Simulation summary

GFN1-xTB (tight binding) run on W₃VS₅Se₃ (Pm, #6) (remark: doubtful: it relaxed to a cell whose proportions differ from the given one's by over 8%) finished: average DOS within approximately ±0.4 eV of the Fermi level = 0.437 states/eV per atom
rev-vdW-DF2 run on Hf₃SnSe₆Te₂ (Cm, #8), freestanding sheet, layer count 2 finished: average DOS within approximately ±0.2 eV of the Fermi level = 0.185 states/eV per atom
PBEsol run on MgRh₄NiIn₂ (P4/mmm, #123), Ni_Mg× center, 32-atom simulation cell finished: average DOS within approximately ±0.4 eV of the Fermi level = 0.828 states/eV per atom, spin polarization around the Fermi energy = -38.20 %, total spin moment per cell = 8.984 μB, largest on-site spin moment = 0.889 μB
PBEsol run on ZrPdIn₂ (P4/mmm, #123) finished: average DOS within approximately ±0.2 eV of the Fermi level = 0.415 states/eV per atom, Fermi-surface average of v_F = 5.984 10⁵ m/s, Voigt–Reuss–Hill shear modulus = 47.20 GPa, E_VRH = 125.0 GPa, elastic constant C11 = 162.3 GPa, elastic constant C12 = 89.77 GPa